HSE gives interstitial H in the SiO2/Ge(001) interface region (site in a-SiO2 at 1.0 Å from interface no. 2, coordinated by 1 O in the +1 state and by 1 O in the -1 state) (remark: one site in one model; includes a wider rearrangement of the stack; the H stays a proton, with its electrons on the stack's own atoms; this method missed its lab check) a vertical charge transition level above the Ge VBM (charge -1 → 0) of 0.01 eV, a structural relaxation energy after vertical charging, q = -1 to q = 0 of 0.56 eV and a ΔQ (0/-1) of 6.9 amu^½ Å.